First-principles data

Q: What does r²SCAN give for the 119Sn Mössbauer spectrum of F$_6$NiSn (space group C2/m, monoclinic)?
A: The δ(Sn) relative to CaSnO$_3$ or SnO$_2$ is -0.35 mm/s, the quadrupole splitting ΔE$_Q$ of Sn is 0.04 mm/s, the V$_{zz}$(Sn) is -0.42 ×10²¹ V/m² and the tin electric field gradient (EFG) asymmetry parameter is 0.90.

Q: What does r²SCAN give for the 119Sn Mössbauer spectrum of BaSnO3 (space group Pnma)?
A: The δ(Sn) relative to CaSnO$_3$ or SnO$_2$ is 0.54 mm/s, the quadrupole splitting ΔE$_Q$ of Sn is 1.91 mm/s, the V$_{zz}$(Sn) is -21.9 ×10²¹ V/m² and the tin electric field gradient (EFG) asymmetry parameter is 0.56.

Task: estimate the r²SCAN+rVV10 result for the 119Sn Mössbauer spectrum of BeCl$_5$RbSn (space group C2/c, monoclinic).
Answer: δ(Sn) relative to CaSnO$_3$ or SnO$_2$ 4.37 mm/s, quadrupole splitting ΔE$_Q$ of Sn 0.97 mm/s, V$_{zz}$(Sn) -11.5 ×10²¹ V/m² and tin electric field gradient (EFG) asymmetry parameter 0.30

Q: What does r²SCAN give for the 119Sn Mössbauer spectrum of Bi$_2$InPt$_7$Sn$_2$ (space group I4/mmm, tetragonal)?
A: The δ(Sn) relative to CaSnO$_3$ or SnO$_2$ is 1.91 mm/s, the quadrupole splitting ΔE$_Q$ of Sn is 1.58 mm/s, the V$_{zz}$(Sn) is -19.1 ×10²¹ V/m² and the tin electric field gradient (EFG) asymmetry parameter is 0.00.

Task: estimate the r²SCAN result for the 119Sn Mössbauer spectrum of Au$_2$Pd$_3$Sn$_2$ (space group R-3m, rhombohedral).
Answer: δ(Sn) relative to CaSnO$_3$ or SnO$_2$ 1.76 mm/s, quadrupole splitting ΔE$_Q$ of Sn -1.15 mm/s, V$_{zz}$(Sn) 13.9 ×10²¹ V/m² and tin electric field gradient (EFG) asymmetry parameter 0.00

Task: estimate the r²SCAN+rVV10 result for the 119Sn Mössbauer spectrum of Cl$_8$Na$_6$Sn (space group Fm-3m, cubic).
Answer: δ(Sn) relative to CaSnO$_3$ or SnO$_2$ 4.40 mm/s and quadrupole splitting ΔE$_Q$ of Sn 0.00 mm/s

Q: What does r²SCAN+rVV10 give for the 119Sn Mössbauer spectrum of PdSbSnSr (space group Cmcm, orthorhombic)?
A: The δ(Sn) relative to CaSnO$_3$ or SnO$_2$ is 1.88 mm/s, the quadrupole splitting ΔE$_Q$ of Sn is 1.18 mm/s, the V$_{zz}$(Sn) is -14.3 ×10²¹ V/m² and the tin electric field gradient (EFG) asymmetry parameter is 0.04.

Q: What does r²SCAN+rVV10 give for the 119Sn Mössbauer spectrum of In$_2$S$_5$Sn$_2$ (space group C2/m, monoclinic)?
A: The δ(Sn) relative to CaSnO$_3$ or SnO$_2$ is 3.68 mm/s, the quadrupole splitting ΔE$_Q$ of Sn is 0.39 mm/s, the V$_{zz}$(Sn) is -4.73 ×10²¹ V/m² and the tin electric field gradient (EFG) asymmetry parameter is 0.13.

Task: estimate the r²SCAN+rVV10 result for the 119Sn Mössbauer spectrum of C$_4$H$_9$Cl$_3$Sn (space group P2$_1$/m, monoclinic).
Answer: δ(Sn) relative to CaSnO$_3$ or SnO$_2$ 1.74 mm/s, quadrupole splitting ΔE$_Q$ of Sn 1.94 mm/s, V$_{zz}$(Sn) -23.3 ×10²¹ V/m² and tin electric field gradient (EFG) asymmetry parameter 0.06

Q: What does r²SCAN give for the 119Sn Mössbauer spectrum of Pt$_9$Sn$_2$Ta (space group P4/mmm, tetragonal)?
A: The δ(Sn) relative to CaSnO$_3$ or SnO$_2$ is 1.37 mm/s, the quadrupole splitting ΔE$_Q$ of Sn is -0.11 mm/s, the V$_{zz}$(Sn) is 1.31 ×10²¹ V/m² and the tin electric field gradient (EFG) asymmetry parameter is 0.00.

Q: What does r²SCAN give for the 119Sn Mössbauer spectrum of Ni$_9$Sc$_2$Sn (space group P4/mmm, tetragonal)?
A: The δ(Sn) relative to CaSnO$_3$ or SnO$_2$ is 1.41 mm/s, the quadrupole splitting ΔE$_Q$ of Sn is -0.04 mm/s, the V$_{zz}$(Sn) is 0.45 ×10²¹ V/m² and the tin electric field gradient (EFG) asymmetry parameter is 0.00.

Q: What does r²SCAN give for the 119Sn Mössbauer spectrum of In$_2$SnZn (space group P4/mmm, tetragonal)?
A: The δ(Sn) relative to CaSnO$_3$ or SnO$_2$ is 2.74 mm/s, the quadrupole splitting ΔE$_Q$ of Sn is -0.43 mm/s, the V$_{zz}$(Sn) is 5.13 ×10²¹ V/m² and the tin electric field gradient (EFG) asymmetry parameter is 0.00.

Q: What does r²SCAN give for the 119Sn Mössbauer spectrum of Ga$_4$Sn$_2$Sr (space group C2/c, monoclinic)?
A: The δ(Sn) relative to CaSnO$_3$ or SnO$_2$ is 2.34 mm/s, the quadrupole splitting ΔE$_Q$ of Sn is 1.45 mm/s, the V$_{zz}$(Sn) is -17.3 ×10²¹ V/m² and the tin electric field gradient (EFG) asymmetry parameter is 0.19.

Q: What does r²SCAN give for the 119Sn Mössbauer spectrum of Ba2Pd4GaSn (space group P-3m1)?
A: The δ(Sn) relative to CaSnO$_3$ or SnO$_2$ is 1.64 mm/s, the quadrupole splitting ΔE$_Q$ of Sn is -1.26 mm/s, the V$_{zz}$(Sn) is 15.2 ×10²¹ V/m² and the tin electric field gradient (EFG) asymmetry parameter is 0.00.

Task: estimate the r²SCAN result for the 119Sn Mössbauer spectrum of Y12Cu5Sn (space group Immm).
Answer: δ(Sn) relative to CaSnO$_3$ or SnO$_2$ 1.67 mm/s, quadrupole splitting ΔE$_Q$ of Sn -0.45 mm/s, V$_{zz}$(Sn) 5.02 ×10²¹ V/m² and tin electric field gradient (EFG) asymmetry parameter 0.74

Q: What does r²SCAN+rVV10 give for the 119Sn Mössbauer spectrum of In$_2$Se$_4$Sn (space group C2/m, monoclinic)?
A: The δ(Sn) relative to CaSnO$_3$ or SnO$_2$ is 3.80 mm/s, the quadrupole splitting ΔE$_Q$ of Sn is -0.27 mm/s, the V$_{zz}$(Sn) is 3.19 ×10²¹ V/m² and the tin electric field gradient (EFG) asymmetry parameter is 0.48.